Simulation summary

Formula	Case	Method	Result
gas-phase oxidative addition of HF to PtCl2(CO)2 to form PtHCl2F(CO)2	-	ωB97X-D3(BJ)	F···H distance for the cleaved bond in the product 2.45 Å; F–H Mayer bond order in the product (broken bond) 0.00; length of the newly formed Pt–F bond in the product 1.93 Å; Mayer bond order of the product's new platinum–fluorine bond 0.68; length of the newly formed Pt–H bond in the product 1.53 Å; Mayer bond order of the product's new platinum–hydrogen bond 0.84
transition state of the gas-phase oxidative addition Rh(EtCp)(CO) + HF → RhH(EtCp)F(CO)	singlet PES	ωB97X-D3(BJ)	F···H separation in the bond undergoing cleavage 1.34 Å; Mayer bond order (MBO) of the F–H bond being broken 0.32; bond-forming Rh···F distance 2.11 Å; MBO of the forming Rh–F bond 0.38; bond-forming Rh···H distance 1.59 Å; MBO of the forming Rh–H bond 0.59